First-principles data

Q: What does r2SCAN+rVV10 give for a surface Si atom (bonded to 3 O, and to F of the adsorbate; 3.6 Å below the adsorbate-free surface's top heavy atom) beside reacted WF6 (split into F5W (on O) and F (on Si)) on OH-terminated amorphous SiO₂ (4.1 OH nm⁻²) (coverage 0.69 per nm²) (remark: one small patch, and a learned potential made the glass; the surface is metastable, as it has a lower form; other products may be lower)?
A: The shortest bond length Si-O is 1.60 Å, the longest bond length Si-O is 1.61 Å and the bond length Si-F (to the adsorbate) is 1.59 Å.

Task: estimate the HSE06 (relaxed in HSE06) result for single hydrogen atom at an oxygen vacancy site in amorphous In-Ga-Zn oxide, cation ratio In:Ga:Zn = 1:3:6 (remark: a learned potential made the glass; not checked against measurements).
Answer: standard deviation over sites of the reaction energy per H of filling the vacancy from H2 gas (charge 0 when empty and +1 when filled, Fermi level at the conduction band minimum) 0.28 eV and standard deviation over sites of the reaction energy per H of filling the vacancy from H2 gas (charge +2 when empty and +1 when filled, Fermi level at the conduction band minimum) 0.45 eV

Task: estimate the ωB97M-V/SMD//B3LYP-D4 with no outer waters result for aqueous-phase [Zr(C₂H₄NO₂)(OH)₄]− (distorted octahedral, singlet, ligand bound by 1 amine N and 1 carboxyl O; ligand, in any protonation state: glycinate).
Answer: Wiberg bond order from Zr to the ligand's carboxyl O 0.38, Wiberg bond order from Zr to the ligand's amine N 0.28, lowest Wiberg bond order from Zr to hydroxide 0.73 and highest Wiberg bond order from Zr to hydroxide 0.77

Q: What does ωB97X-D3(BJ) give for gaseous NbCl4(NCO) (name: tetrachloro(isocyanato)niobium)?
A: The largest Cl-Nb-N angle is 179 degrees.

Q: What does PBE0-D3(BJ)/SMD//B3LYP-D4 give for the aqueous cleavage of the Ga-Sb bond of GaCl2(H2O)-SbH2 (a cluster model of GaSb) by HBr (3 further explicit waters, etchant at 1 mol/L, its parts already together, a path on which the metal first binds the new group) (remark: this method missed its lab check; a structure keeps a stray imaginary mode; includes the metal's uptake of water; the metal may hold too few waters)?
A: The Gibbs energy of the reactant complex relative to the separated reactants (25 °C) is 5.0 kJ/mol.

Task: estimate the PBEsol ΔSCF on r2SCAN+rVV10 geometries result for a C atom (in C2H5; bonded to 3 H and C, and to Co of the surface) of reacted AlEt3 (split into C4H10Al (on Co) and C2H5 (on Co)) on bare Co(0001) (coverage 1.19 per nm²) (remark: not checked against measurements; other products may be lower).
Answer: core-level C 1s binding-energy shift (relative to C bonded to 3 H and C in gaseous AlEt3, after adding the adsorbate-free surface's work function) -0.56 eV

Q: What does PBE0-D3(BJ)/SMD//B3LYP-D4 give for the aqueous cleavage of the Si-O bond of Si(CH3)2F-OSiH3 (a cluster model of a low-k organosilicate) by acid hydrolysis with H3O⁺ (3 further explicit waters, etchant at 1 mol/L, associative path) (remark: this method missed its lab check; a structure keeps a stray imaginary mode; probably too high, as the hydronium must stay beside the bond)?
A: The Gibbs energy of the intermediate relative to the separated reactants (adduct, 25 °C) is 84.8 kJ/mol and the Gibbs energy of the second transition state relative to the separated reactants (Si-O breaks, 25 °C) is 85.2 kJ/mol.

Task: estimate the r2SCAN result for migration of the lithium interstitial in tantalum monocarbide (Fm-3m, cubic).
Answer: Bader charge of Li (in the lowest state) 0.75 e, magnetic moment of Li (in the lowest state) 0.0 μB, relaxation volume (in the lowest state) 8.4 Å³, shortest Li-C distance (in the lowest state) 1.91 Å and shortest Li-Ta distance (in the lowest state) 2.19 Å

Task: estimate the LDA result for monoclinic (P21/c) HfO2 with Al on 6.25% of the cation sites, Si on 3.12% of the cation sites and compensating vacancies on 1.56% of the O sites (stress-free, one quasi-random Hf29Al2SiO63 cell) (remark: not checked against measurements).
Answer: mean optical permittivity 4.80

Task: estimate the r2SCAN with HSE06 band edges result for Niᵢ in FeSi-type ruthenium monosilicide (remark: a lower state may be missing; a further charge may be stable; this method missed its lab check).
Answer: only stable charge 0.00 e

Task: estimate the HSE06 on r2SCAN geometries result for an O atom (bonded to 3 In and 1 Zn; 2.94 Å from the defect) at interstitial H (charge -1; as a hydroxyl; nearest metals Zn at 2.3 Å, Zn at 2.4 Å, In at 2.5 Å, In at 2.7 Å and In at 3.3 Å) in amorphous multicomponent oxide with In, Ga and Zn cations in a mole ratio of 2:1:2 (remark: such values missed their lab check; a learned potential made the glass; metals trap two of the electrons, and in HSE06 such forms are almost never as stable as charge +1; includes a lasting rearrangement of the glass).
Answer: quadrupole coupling C_Q of ¹⁷O 1.60 MHz

Task: estimate the LAK ΔSCF on r2SCAN geometries result for a Ga atom (with a share of the trapped electrons; neighbours O at 1.87, 1.90 and 1.91 Å; nearest metal In at 2.73 Å; 1.7 Å from the defect) at an O vacancy (charge 0; the missing O was bonded to 2 In, 1 Ga and 1 Zn; nearest metals In at 1.4 Å, Ga at 1.7 Å, Zn at 2.5 Å, In at 2.5 Å and In at 3.7 Å) in amorphous In-Ga-Zn oxide (In:Ga:Zn = 3:1:1) (remark: not checked against measurements; a learned potential made the glass).
Answer: core-level Ga 2p binding-energy shift (relative to its element's mean in the defect-free film) -0.56 eV

Task: estimate the transition-state theory on optB88-vdW//r2SCAN+rVV10 result for the reaction O-[C3H9Si]* + Hf(NMe2)4 → O-Hf(NMe2)3* + [C3H9Si]NMe2 (Hf(NMe2)4 = tetrakis(dimethylamido)hafnium) at a full inhibitor layer of (diethylamino)trimethylsilane (bound by SiMe3(NEt2) + H* → SiC3H9* + C4H11N; 2.5 per nm²) on amorphous HfO₂ surface with an OH density of 6.7 nm⁻² (1.19 nm² cell, gas at 10 Pa) (remark: not checked against measurements; an unconfirmed saddle; one patch of a glass that a learned potential made; other bonds change too; with estimated vibrations).
Answer: log10 of the rate constant of the reaction from the adsorbed state in s⁻¹ (250 °C) -10.4

Task: estimate the LAK on r2SCAN geometries result for In₂O₃:Sb (Ia-3, 6.25% of In sites, [Sb] = 1.9×10²¹ cm⁻³) (periodic array of neutral dopants, site beside 6 O, at the undoped r2SCAN lattice, no spin-orbit coupling) (remark: not checked against measurements).
Answer: computed mean energy of the impurity band in the gap (above the valence band edge) 2.21 eV, computed bottom of the impurity band in the gap (above the valence band edge) 1.34 eV, computed top of the impurity band in the gap (above the valence band edge) 2.43 eV, filling of the impurity band in the gap 100 %, share on Sb of the impurity band in the gap 30 % and share on Sb's neighbors of the impurity band in the gap 45 %

Q: What does r2SCAN+rVV10 give for Ca-doped, O-deficient tetragonal HfO₂ (P42/nmc) with Ca on 6.25% of cation sites and compensating vacancies on 3.12% of O sites (clamped to the polar phase's (111) plane at 0% biaxial strain, in its own lowest orientation, one quasi-random Hf30Ca2O62 cell) (remark: not checked against measurements; the tetragonal cell is distorted, and is tetragonal only on average)?
A: The mean optical permittivity is 4.62.

Task: estimate the r2SCAN+rVV10 result for rock salt Al0.75Sc0.25N with Ge on 12.5% of the cation sites and compensating vacancies on 4.17% of the cation sites (stress-free, one quasi-random Al28Sc12Ge6N48 cell) (remark: not checked against measurements).
Answer: lattice constant a 4.188 Å

Task: estimate the r2SCAN+rVV10 result for Sn_ad on free-standing ML 2H-WS₂ (remark: not checked against measurements).
Answer: binding energy of the free neutral atom to the sheet (positive if bound) 1.01 eV

Q: What does rev-vdW-DF2 give for S_Sn point defect in unsupported puckered 2D SnS (remark: the same atoms are lower as another defect; an unsure charge correction; such values missed their lab check)?
A: The transition level above valence band (0/-2) is 0.63 eV, the transition level below conduction band (0/-2) is 0.88 eV and the transition level relative to the vacuum level (0/-2) is -4.16 eV.

Q: What does r2SCAN+rVV10 give for wurtzite Al₀.₆₇Sc₀.₃₃N with 18.8% Zn on the cation sublattice compensated by V_N on 6.25% of N sites (stress-free, one quasi-random Al23Sc16Zn9N45 cell, uniform polarization reversal through the layered hexagonal structure)?
A: The spontaneous polarization (half the charge switched along c) is 80.3 μC/cm², the mean travel of the anions relative to the cations is 0.841 Å and the effective charge of an anion over its travel is -3.04 e.

Task: estimate the r2SCAN + T-matrix and Boltzmann transport result for substitutional vanadium in diamond cubic elemental silicon (charge -1, 2 unpaired electrons, no free-carrier scattering, 1e20 defects/cm³) (remark: this method missed its lab check on dopants that give free carriers; leaves out scattering by the defect's spin or reorientation).
Answer: mean phonon-defect scattering rate from the mass change alone (1 THz) 0.018 ns⁻¹, mean phonon-defect scattering rate from the mass change alone (1.5 THz) 0.10 ns⁻¹, mean phonon-defect scattering rate from the mass change alone (2 THz) 0.40 ns⁻¹, mean phonon-defect scattering rate from the mass change alone (3 THz) 4.7 ns⁻¹, mean phonon-defect scattering rate from the mass change alone (4 THz) 29 ns⁻¹ and mean phonon-defect scattering rate from the mass change alone (6 THz) 19 ns⁻¹

Task: estimate the r2SCAN+rVV10 result for one titanium atom on an unsupported hexagonal BN monolayer with a 21.8° tilt boundary of five- and seven-membered rings, with B-B bonds (where it lands from above) (remark: this method missed its lab check).
Answer: height above the sheet's mid-plane 1.98 Å

Q: What does transition-state theory on rev-vdW-DF2//r2SCAN+rVV10 give for the reaction [C4H10O3P]* + HfCl4 → Cl* + [C4H10O3P]HfCl3* at a full inhibitor layer of butylphosphonic acid (bound by BuPO3H2 → PC4H10O3* + ½ H2; 5.4 per nm²) on bare Cu(111) (1.48 nm² cell, gas at 10 Pa) (remark: not checked against measurements; a higher saddle may lie on the way; an inhibitor lifts off the surface, over an unknown barrier; from a constrained structure, not a true saddle; includes a rearrangement of the surface; the product can fall back, so it assumes a further step that takes 1 s; the top may be a constrained point on the way into the layer; with estimated vibrations)?
A: The log10 of the net rate per site in s⁻¹, ignoring competing reactions (150 °C) is -15.5, the log10 of the net rate per site in s⁻¹, ignoring competing reactions (250 °C) is -15.0 and the log10 of the net rate per site in s⁻¹, ignoring competing reactions (350 °C) is -14.7.

Task: estimate the HSE06 (partly with r2SCAN force constants) + T-matrix and Boltzmann transport result for N_Sb in zincblende aluminium antimonide (neutral, 1e20 defects/cm³) (remark: the same calculation in r2SCAN missed its lab check).
Answer: lattice thermal conductivity at 300 K (with only the defect's mass change) 34.1 W/(m K) and lattice thermal conductivity at 300 K (with only the defect's force-constant change) 32.7 W/(m K)

Task: estimate the HSE06 result for Sn_As in arsenic(III) selenide (C2/m, monoclinic) (on the 4i site with 6 Se neighbours at a mean 2.68 Å) (remark: this method missed its lab check).
Answer: transition level above valence band (+1/-1) 0.83 eV and transition level below conduction band (+1/-1) 0.19 eV